First-principles data

According to r²SCAN+rVV10, NH4VO2(SO4)·3H2O in P21 has a stiffness coefficient c11 of 149 GPa, a stiffness coefficient c12 of 16.0 GPa, a stiffness coefficient c13 of 27.1 GPa, a stiffness coefficient c22 of 51.7 GPa, a stiffness coefficient c23 of 16.5 GPa and a stiffness coefficient c33 of 55.9 GPa.
According to r²SCAN+rVV10, SrAs3 in C2/m has a stiffness coefficient c46 of 3.9 GPa.
According to r²SCAN+U+rVV10, CoSb2S2O4F12 in P-1 has a stiffness coefficient c24 of -2.9 GPa, a stiffness coefficient c25 of -4.1 GPa, a stiffness coefficient c26 of 3.0 GPa, a stiffness coefficient c34 of -2.4 GPa, a stiffness coefficient c35 of -3.0 GPa and a stiffness coefficient c36 of 2.9 GPa.
At the r²SCAN level, AuBiOS in P21 shows a stiffness coefficient c11 of 49.5 GPa, a stiffness coefficient c12 of 7.5 GPa, a stiffness coefficient c13 of 0.3 GPa, a stiffness coefficient c22 of 65.3 GPa, a stiffness coefficient c23 of 8.8 GPa and a stiffness coefficient c33 of 66.7 GPa.
At the r²SCAN level, MoNb2Hf in Immm shows a stiffness coefficient c44 of 80.4 GPa, a stiffness coefficient c55 of 69.3 GPa and a stiffness coefficient c66 of 27.8 GPa.
According to r²SCAN, ZnMg2Sb2 in Ibam has a stiffness coefficient c44 of 35.1 GPa, a stiffness coefficient c55 of 33.5 GPa and a stiffness coefficient c66 of 24.4 GPa.
According to r²SCAN+rVV10, C10H8O8Zn in C2/c has a stiffness coefficient c44 of 23.2 GPa, a stiffness coefficient c55 of 14.8 GPa, a stiffness coefficient c66 of 18.9 GPa, a stiffness coefficient c15 of -2.1 GPa, a stiffness coefficient c25 of 6.3 GPa and a stiffness coefficient c35 of -4.1 GPa.
According to r²SCAN, Nb2Sr6O11 in P1 has a stiffness coefficient c24 of 1.5 GPa, a stiffness coefficient c25 of -0.9 GPa, a stiffness coefficient c26 of 5.4 GPa, a stiffness coefficient c34 of -0.5 GPa, a stiffness coefficient c35 of -1.5 GPa and a stiffness coefficient c36 of 0.8 GPa.
At the r²SCAN+rVV10 level, Au2BaGeS4 in I222 shows a stiffness coefficient c11 of 90.0 GPa, a stiffness coefficient c12 of 36.3 GPa, a stiffness coefficient c13 of 22.6 GPa, a stiffness coefficient c22 of 40.8 GPa, a stiffness coefficient c23 of 27.3 GPa and a stiffness coefficient c33 of 53.1 GPa.
According to r²SCAN, Zn3Ag in Cmcm has a stiffness coefficient c11 of 154 GPa, a stiffness coefficient c12 of 66.2 GPa, a stiffness coefficient c13 of 75.0 GPa, a stiffness coefficient c22 of 138 GPa, a stiffness coefficient c23 of 77.4 GPa and a stiffness coefficient c33 of 183 GPa.
At the r²SCAN+rVV10 level, AgSb in Cmcm shows a stiffness coefficient c44 of 42.4 GPa, a stiffness coefficient c55 of 6.9 GPa and a stiffness coefficient c66 of 16.8 GPa.
At the r²SCAN level, Sn4Pt2SrBa in Amm2 shows a stiffness coefficient c44 of 13.7 GPa, a stiffness coefficient c55 of 16.3 GPa and a stiffness coefficient c66 of 51.0 GPa.
At the r²SCAN level, Ta2TiS4 in C2/m shows a stiffness coefficient c11 of 179 GPa, a stiffness coefficient c12 of 58.6 GPa, a stiffness coefficient c13 of 61.4 GPa, a stiffness coefficient c22 of 193 GPa, a stiffness coefficient c23 of 89.2 GPa and a stiffness coefficient c33 of 211 GPa.
At the r²SCAN+U level, Mg3V4P6O24 in P-1 shows a stiffness coefficient c44 of 82.1 GPa, a stiffness coefficient c55 of 59.9 GPa, a stiffness coefficient c66 of 58.8 GPa, a stiffness coefficient c14 of -4.3 GPa, a stiffness coefficient c15 of -15.9 GPa and a stiffness coefficient c16 of 0.3 GPa.
According to r²SCAN, CuHPO3·2H2O in P212121 has a stiffness coefficient c11 of 72.9 GPa, a stiffness coefficient c12 of 51.1 GPa, a stiffness coefficient c13 of 41.0 GPa, a stiffness coefficient c22 of 87.2 GPa, a stiffness coefficient c23 of 38.2 GPa and a stiffness coefficient c33 of 56.9 GPa.
According to r²SCAN, Mn2Co2NiIrGa2 in P-4m2 has a stiffness coefficient c11 of 345 GPa, a stiffness coefficient c12 of 63.6 GPa, a stiffness coefficient c13 of 157 GPa, a stiffness coefficient c33 of 257 GPa, a stiffness coefficient c44 of 138 GPa and a stiffness coefficient c66 of 47.5 GPa.
At the r²SCAN level, RuLa5Si2 in Pbam shows a stiffness coefficient c11 of 68.1 GPa, a stiffness coefficient c12 of 37.6 GPa, a stiffness coefficient c13 of 36.0 GPa, a stiffness coefficient c22 of 88.8 GPa, a stiffness coefficient c23 of 44.0 GPa and a stiffness coefficient c33 of 97.1 GPa.
According to r²SCAN+rVV10, C8H8Ag2N6O11Zn in P-1 has a stiffness coefficient c11 of 44.0 GPa, a stiffness coefficient c12 of 31.9 GPa, a stiffness coefficient c13 of 32.6 GPa, a stiffness coefficient c22 of 64.5 GPa, a stiffness coefficient c23 of 42.4 GPa and a stiffness coefficient c33 of 91.4 GPa.
At the r²SCAN level, Sn2SrF6 in C2/c (remark: elastically unstable) shows a stiffness coefficient c11 of 45.9 GPa, a stiffness coefficient c12 of 27.8 GPa, a stiffness coefficient c13 of 12.8 GPa, a stiffness coefficient c22 of 63.9 GPa, a stiffness coefficient c23 of 16.2 GPa and a stiffness coefficient c33 of 25.9 GPa.
At the r²SCAN level, Cr3CAs in Cmcm shows a stiffness coefficient c11 of 220 GPa, a stiffness coefficient c12 of 67.8 GPa, a stiffness coefficient c13 of 74.0 GPa, a stiffness coefficient c22 of 159 GPa, a stiffness coefficient c23 of 54.7 GPa and a stiffness coefficient c33 of 246 GPa.
According to r²SCAN+rVV10, La2CaSr3Te6 in C2/m has a stiffness coefficient c46 of -7.9 GPa.
According to r²SCAN, AuRh2Y5 in I4/mcm has a stiffness coefficient c11 of 97.9 GPa, a stiffness coefficient c12 of 69.2 GPa, a stiffness coefficient c13 of 62.1 GPa, a stiffness coefficient c33 of 83.8 GPa, a stiffness coefficient c44 of 19.9 GPa and a stiffness coefficient c66 of 24.9 GPa.
According to r²SCAN, La2CoC4 in Ibam has a stiffness coefficient c11 of 181 GPa, a stiffness coefficient c12 of 106 GPa, a stiffness coefficient c13 of 60.7 GPa, a stiffness coefficient c22 of 157 GPa, a stiffness coefficient c23 of 54.6 GPa and a stiffness coefficient c33 of 254 GPa.
At the r²SCAN+rVV10 level, SrCoSi in P4/nmm shows a stiffness coefficient c11 of 139 GPa, a stiffness coefficient c12 of 26.8 GPa, a stiffness coefficient c13 of 20.8 GPa, a stiffness coefficient c33 of 42.1 GPa, a stiffness coefficient c44 of 19.5 GPa and a stiffness coefficient c66 of 62.0 GPa.
According to r²SCAN, Sc4C2Sb in Cmcm has a stiffness coefficient c11 of 178 GPa, a stiffness coefficient c12 of 81.8 GPa, a stiffness coefficient c13 of 75.5 GPa, a stiffness coefficient c22 of 183 GPa, a stiffness coefficient c23 of 68.8 GPa and a stiffness coefficient c33 of 187 GPa.
According to r²SCAN, Pt2IrCoLa6 in R3 has a stiffness coefficient c15 of -2.2 GPa.
According to r²SCAN+U, vanadium(IV) oxyfluoride in P1 has a stiffness coefficient c45 of 1.4 GPa, a stiffness coefficient c46 of 0.9 GPa and a stiffness coefficient c56 of -27.3 GPa.
At the r²SCAN+rVV10 level, C9H14N4O in P-1 shows a stiffness coefficient c24 of -3.0 GPa, a stiffness coefficient c25 of 0.4 GPa, a stiffness coefficient c26 of -0.6 GPa, a stiffness coefficient c34 of 3.5 GPa, a stiffness coefficient c35 of 8.0 GPa and a stiffness coefficient c36 of -3.9 GPa.
According to r²SCAN, Al3PdZr3Ge2 in P-62m has a stiffness coefficient c11 of 164 GPa, a stiffness coefficient c12 of 114 GPa, a stiffness coefficient c13 of 104 GPa, a stiffness coefficient c33 of 210 GPa and a stiffness coefficient c44 of 86.6 GPa.
According to r²SCAN+U, iron orthotantalate in P2/c has a stiffness coefficient c46 of 1.7 GPa.
At the r²SCAN level, glaserite-type V2HoK3O8 shows a stiffness coefficient c11 of 120 GPa, a stiffness coefficient c12 of 32.1 GPa, a stiffness coefficient c13 of 19.8 GPa, a stiffness coefficient c33 of 78.5 GPa, a stiffness coefficient c44 of 14.4 GPa and a stiffness coefficient c14 of -5.9 GPa.
At the r²SCAN level, SnCaBa in P4/nmm shows a stiffness coefficient c11 of 56.5 GPa, a stiffness coefficient c12 of 6.5 GPa, a stiffness coefficient c13 of 20.7 GPa, a stiffness coefficient c33 of 48.3 GPa, a stiffness coefficient c44 of 14.6 GPa and a stiffness coefficient c66 of 21.6 GPa.